Task: estimate the PBEsol ΔSCF on r2SCAN geometries result for a Ba_Hf-Fᵢ pair in baddeleyite-type HfO₂ (charge -1, on the O site with 3 Hf at 2.04 to 2.14 Å, atom: Ba with 7 O at 2.41 to 2.70 Å and 1 F at 2.42 Å, part of the defect) (remark: such values missed their lab check, which had only other elements).
Answer: Ba 3d XPS chemical shift vs. Ba on the Hf site (q = -2) 0.45 eV